{"formula": "low-density a-InGaZnO4 (ρ = 5.53 g/cm³)", "case": "O atom (neighbours Zn at 1.98 Å (which has 4 O), In at 2.11 Å (6 O), In at 2.13 Å (6 O), Zn at 2.19 Å (5 O)), defect-free, quenched sample 1, 1 eV broadening, energy scale calibrated to ZnO's measured peak", "xc": "r2SCAN with half a core hole", "remark": "such values missed their lab check; a learned potential made the glass", "O K-edge absorption threshold (taken at a cross-section of 0.25 Mb) [eV]": 531.39, "absorption-weighted mean photon energy ⟨E⟩ at the O K edge from 528 to 548 eV [eV]": 538.62, "photon energy of the 1st of 3 absorption maxima at the oxygen K edge [eV]": 533.3, "photon energy of O K-edge absorption peak 2 of 3 [eV]": 534.8, "position of the 3rd of 3 oxygen K-edge X-ray absorption peaks [eV]": 538.1}